Simulation summary

Compound; Space group; System; Functional; Remark; Result
TaSr5N4F2; Amm2, orthorhombic; -; r²SCAN; -; "electron density-of-states effective mass 1.4 m_e; effective conduction band density of states (300 K) 4.3e+19 per cm³; energy of the next same-spin conduction band above the lowest conduction band 0.35 eV; valence-band hole effective mass 1.5 m_e; hole DOS mass mdh 1.6 m_e; effective density of states in the valence band at room temperature 5e+19 per cm³"
ZnCuMn4N2; Amm2, orthorhombic; -; r2SCAN with spin–orbit coupling; -; "MCA constant 0.29 MJ/m³; E_MAE 0.042 meV per magnetic atom"
ZnS; P3m1, trigonal; free carriers (electrons); r2SCAN with spin–orbit coupling; -; "max. power factor/τ (T = 300 K) 1.5 ×10¹⁰ W/(m K² s); max. power factor/τ (T = 600 K) 4.6 ×10¹⁰ W/(m K² s); max. power factor/τ (T = 900 K) 8.2 ×10¹⁰ W/(m K² s)"
amorphous Si40N40O20; -; carbon substitutional on nitrogen (CN), site average; HSE; "this method failed its lab check in oxides; a learned potential made the glass"; "(+/0) level relative to the valence band maximum 0.77 eV; donor ionization energy (+/0) 3.91 eV; acceptor ionization energy (0/−) 2.15 eV; (0/−) level's depth below the conduction band minimum 2.53 eV"
Au2IrCa6; P21/c, monoclinic; 193Ir Mössbauer resonance; r²SCAN; -; "QS(Ir) 0.68 mm/s; principal EFG component Vzz at the Ir site 4.32 ×10²¹ V/m²; Ir quadrupolar asymmetry parameter ηQ 0.32"
Tl/Ga2AsSb(110) stack; -; -; r²SCAN; -; interfacial energy σ 0.42 J/m^2
CrFeCo6; P-6m2; -; r2SCAN with spin–orbit coupling; -; "Cr orbital moment for magnetization along the c axis -0.005 Bohr magnetons; Fe orbital moment for magnetization along the c axis 0.065 Bohr magnetons; m_orb(Fe) for M ∥ a 0.063 Bohr magnetons"
monolayer antimonene on Al(110); -; -; r2SCAN+rVV10; -; change in E_vac after adding the 2D layer 0.204 eV
RhFeBaO6; P312, trigonal; -; r2SCAN+U; -; "square root of the c-axis mean-square displacement (MSD) of O at 298 K 0.106 Å; u_rms of O perpendicular to c at 298 K 0.097 Å"
MgOsO4; Cmmm; -; r²SCAN; -; "Os quadrupolar coupling constant CQ (absolute value) 183 MHz; highest pure quadrupole resonance frequency of osmium 92.0 MHz"
SrMo2O4(AsO4)2; P21/c; holes; r2SCAN with spin–orbit coupling; The holes are so heavy that they may hop rather than move in bands, which the calculation assumes; max. power factor/τ (T = 900 K) 8.6 ×10¹⁰ W/(m K² s)
CaSr2Te3; P-3m1, trigonal; holes in the valence band; HSE06 with spin–orbit coupling; -; "absolute Seebeck coefficient S(T = 600 K) at doping level N = 1e+18 cm⁻³ 545 μV/K; absolute Seebeck coefficient S(T = 600 K) at doping level N = 1e+19 cm⁻³ 348 μV/K; absolute Seebeck coefficient S(T = 600 K) at doping level N = 1e+20 cm⁻³ 165 μV/K; absolute Seebeck coefficient S(T = 600 K) at doping level N = 1e+21 cm⁻³ 45 μV/K"
hexagonal antiperovskite Ba3SbN; P63/mmc; interstitial Sb; r2SCAN+rVV10 with HSE06 band edges; -; (2+/+) level relative to the valence band maximum 0.08 eV
PtCa5; Pnma, orthorhombic; -; r²SCAN; -; "principal EFG component Vzz at the Pt site -8.78 ×10²¹ V/m²; Pt quadrupolar asymmetry parameter ηQ 0.93"
Pt4PdZr; Cmcm, orthorhombic; -; r²SCAN; -; Pd quadrupolar asymmetry parameter ηQ 0.05
IrRh9Mn2; P4/mmm, tetragonal; -; r2SCAN with spin–orbit coupling; -; "Mn orbital moment for magnetization along the c axis 0.021 Bohr magnetons; orbital magnetic moment of manganese with spins along [110] 0.027 Bohr magnetons"
Ti6CoNi5; C2/m; -; r2SCAN with spin–orbit coupling; -; "MCA constant 0.025 MJ/m³; E_MAE 0.025 meV per magnetic atom"
Cu3TaS4(100)/Cu2ZnSnS4(001); -; -; r2SCAN+rVV10; -; "work of separation (WoS) 0.84 J/m^2; interface dipole potential -0.10 eV"
CsAu2AsS4; I222; -; r2SCAN+rVV10; -; "principal EFG component Vzz at the Au site -48.7 ×10²¹ V/m²; Au quadrupolar asymmetry parameter ηQ 0.25"
CuIrBa6; R-3, rhombohedral; 193Ir Mössbauer resonance; r²SCAN; -; "Ir isomer shift relative to Ir metal 3.16 mm/s; QS(Ir) -0.04 mm/s; principal EFG component Vzz at the Ir site -0.29 ×10²¹ V/m²; Ir quadrupolar asymmetry parameter ηQ 0.00"
MgCa3O4; Cmmm, orthorhombic; vanadium substitutional on magnesium, under the most favorable growth conditions for the defect; r2SCAN with HSE06 band edges; Its formation energy is below zero at every Fermi level, so either the crystal takes up this defect in bulk, or a competing phase that would limit it isn't listed; E_form (EF at midgap) -0.65 eV
Ir5FeSc6; Immm, orthorhombic; -; r²SCAN; -; "Fermi-level DOS including spin-orbit effects 0.21 per eV per atom; cohesive energy per atom with spin-orbit coupling (SOC) 5.97 eV per atom"
ZnAgPO4; P21/c, monoclinic; vacant oxygen site (VO), Wyckoff position 4e at (0.35, 0.67, 0.12); DD-RSH-CAM; further charges may be stable; "(2+/0) level relative to the valence band maximum 3.41 eV; (2+/0) level's depth below the conduction band minimum 2.60 eV"
AuYBaTe3; C2/m, monoclinic; -; r2SCAN+rVV10; -; "principal EFG component Vzz at the Au site 8.87 ×10²¹ V/m²; Au quadrupolar asymmetry parameter ηQ 0.60; Au quadrupolar coupling constant CQ (absolute value) 117 MHz; highest pure quadrupole resonance frequency of gold 62.0 MHz"